{"compound": "clean CoSi₂(111) surface with Si–Co–Si trilayer termination", "system": "surface Co atom (bonded to 7 Si, and to As of the adsorbate; 0.4 Å below the adsorbate-free surface's top heavy atom) beside intact adsorbed AsH3, at a coverage of 0.91/nm²", "method": "RPBE ΔSCF on r²SCAN+rVV10 geometries", "remark": "its lab check passed, but had no case like this; its calibration, in a metal, may not carry over", "core-level Co 2p3/2 binding energy (from the Fermi level, calibrated to one measured line) [eV]": 778.52}
{"compound": "bare Co(0001)", "system": "surface Co atom (bonded to 9 Co, and to S of the adsorbate; level with the adsorbate-free surface's top heavy atom) beside reacted MeSO3H (split into CH3O2S (on Co) and OH (on Co)), coverage 1.19 per nm²", "method": "r²SCAN ΔSCF on r²SCAN+rVV10 geometries", "remark": "its lab check passed, but had no case like this; its calibration, in a metal, may not carry over; other products may be lower; about the mean of a spin-split line", "core-level Co 2p3/2 binding energy (from the Fermi level, calibrated to one measured line) [eV]": 778.32}